Calculated properties

| Compound | Symmetry | System | Method | Surface energy σ [J/m²] |
|---|---|---|---|---|
| orthorhombic NbAu intermetallic | Cmme | (110) surface plane, NbAu-terminated, with NbAu beneath | r2SCAN meta-GGA | 1.77 |
| orthorhombic LiZn(CO3)(OH) | Pmn2_1 | (100) surface plane, LiZn(CO3)(OH)-terminated, with LiZn(CO3)(OH) beneath | r2SCAN meta-GGA | 0.52 |
| rhombohedral Zr3O (zirconium oxide) | R-3c | (0001) surface plane, terminated by a half-occupied layer of O, with 3 Zr beneath | r2SCAN meta-GGA | 1.92 |
| GaAlN2 | Pmc21 | (010) surface, ending in GaN over AlN | r2SCAN meta-GGA | 1.93 |
| ScGeO | P4/nmm | (001) surface, ending in half a plane of Ge over Sc | r2SCAN meta-GGA | 1.06 |
| rhombohedral CrTi3S6 (chromium titanium sulfide) | R-3 | (10-10) surface plane, CrTi3S6-terminated, with CrTi3S6 beneath | r2SCAN meta-GGA | 0.83 |
| hexagonal Cs3Nb2Br9 (cesium niobium bromide) | P6_3/mmc | (10-11) surface plane, Br-terminated, with Cs beneath | r2SCAN+rVV10 | 0.23 |
| Y2Ru2Si2C | C2/m | (100) surface, ending in half a plane of C over Y | r2SCAN meta-GGA | 1.90 |
| MnP-type nickel germanide | - | (101) surface plane, Ge-terminated, with Ge and 2 Ni beneath | r2SCAN meta-GGA | 1.50 |
| Ba3Al5 | P63/mmc | (10-10) surface, ending in half a plane of Ba over 2 Al | r2SCAN meta-GGA | 0.66 |
| orthorhombic lanthanum diantimonide | Cmce | (110) surface plane, LaSb2-terminated, with LaSb2 beneath | r2SCAN+rVV10 | 0.88 |
| trigonal SrCd2Sb2 (strontium cadmium antimonide) | P-3m1 | (10-11) surface plane, Cd-terminated, with Sb beneath | r2SCAN+rVV10 | 0.47 |
| tetragonal ordered LaIn0.5Ga0.5 | P4/mmm | (102) surface plane, La2InGa-terminated, with La2InGa beneath | r2SCAN meta-GGA | 0.78 |
| orthorhombic ErGa intermetallic | Cmcm | (001) surface plane, ErGa-terminated, with ErGa beneath | r2SCAN meta-GGA | 1.43 |
| tetragonal ordered Hf0.5Ti0.5O2 | I4_1/a | (112) surface plane, O-terminated, with 2 O beneath | r2SCAN meta-GGA | 1.36 |
| TbZn3 | Pnma | (101) surface, ending in Zn over Tb | r2SCAN meta-GGA | 1.33 |
| lithiowodginite (LiTa3O8) | - | (110) surface plane, O-terminated, with O beneath | r2SCAN meta-GGA | 1.02 |
| orthorhombic Pt2AuZn4 intermetallic | Cmmm | (110) surface plane, terminated by a half-occupied layer of Zn, with Zn and Pt beneath | r2SCAN meta-GGA | 1.30 |
| Dy4B4O11F2 | C2/c | (20-1) surface, ending in BO (out of BOF) over F (out of BOF), O, O, O, B, DyO, Dy2O, DyO, B, O, O, O, BOF, BOF and O | r2SCAN meta-GGA | 1.14 |
| orthorhombic Ba3Au4In4 intermetallic | Immm | (100) surface plane, Ba3Au4In4-terminated, with Ba3Au4In4 beneath | r2SCAN meta-GGA | 0.77 |
| triclinic BaMo(BO3)2 | P-1 | (100) surface plane, terminated by a half-occupied layer of O, with B, O, a half-occupied layer of O and BaMo beneath | r2SCAN+U | 0.77 |
| tetragonal SrAg2Si2 (strontium silver silicide) | I4/mmm | (001) surface plane, terminated by a half-occupied layer of Ag, with Si beneath | r2SCAN meta-GGA | 1.22 |
| trigonal HfNb2C3 (hafnium niobium carbide) | P-3m1 | (10-11) surface plane, terminated by a half-occupied layer of C, with Nb, C and Hf beneath | r2SCAN meta-GGA | 2.44 |
| tetragonal MnGaSn intermetallic | I4/mmm | (110) surface plane, terminated by a half-occupied layer of Mn, with GaSn beneath | r2SCAN meta-GGA | 0.99 |
| Sr3BiAlO6 | P21/c | (010) surface, ending in O over SrBi | r2SCAN meta-GGA | 0.28 |
| orthorhombic potassium trisulfide | Cmc2_1 | (010) surface plane, S-terminated, with 2 S beneath | r2SCAN+rVV10 | 0.41 |
| orthorhombic germanium(II) oxide | Pca2_1 | (120) surface plane, Ge-terminated, with O beneath | r2SCAN+rVV10 | 0.41 |
| MnFeSi2O6 | C2/c | (110) surface, ending in O over Mn | r2SCAN+U | 0.84 |
| monoclinic STO | P2_1/m | (001) surface plane, O-terminated, with Sr beneath | r2SCAN meta-GGA | 0.54 |
| dolomite-type CaCo(CO3)2 | - | (0001) surface plane, terminated by a half-occupied layer of Co, with CO3 beneath | r2SCAN+U | 0.86 |
| orthorhombic Sc3NiC4 (scandium nickel carbide) | Immm | (001) surface plane, Sc-terminated, with 2 C beneath | r2SCAN meta-GGA | 1.93 |
| tetragonal Cu2FeSiSe4 | I-42m | (001) surface plane, terminated by a half-occupied layer of Cu, with 2 Se beneath | r2SCAN meta-GGA | 0.37 |